Computed values

coincidence interface of Rh(111) with N-terminated wurtzite AlN(000-1), 4:3 supercell match, relative rotation 30°, with the strain (-0.1% and -0.1%) applied to AlN
functional: r2SCAN
remark: an idealized interface
smallest cross-interface Rh-Al distance: 2.76 angstrom
smallest cross-interface Rh-N distance: 2.16 angstrom